Simulation summary

Ir(111) slab with a p(2×2) array of O adatoms in threefold fcc positions (¼ monolayer), surface Ir atom (bonded to 9 Ir, and to C of the adsorbate; 1.1 Å below the adsorbate-free surface's top heavy atom) beside intact adsorbed hexafluorobutadiene, coverage 0.98 per nm²
functional: r2SCAN ΔSCF on r2SCAN+rVV10 geometries
remark: its lab check passed, but had no case like this; at best metastable, as a reacted form is lower; a bond of the surface opens
Ir 4f7/2 binding energy (referenced to the Fermi level, calibrated to one measured line): 60.44 eV
iridium 4f7/2 core-electron binding energy shift (ΔCEBE) from the same level in the substrate: -0.37 eV
initial-state contribution to the substrate-referenced iridium 4f7/2 binding-energy shift: -0.56 eV
screening component of the substrate-referenced iridium 4f7/2 binding-energy shift: 0.19 eV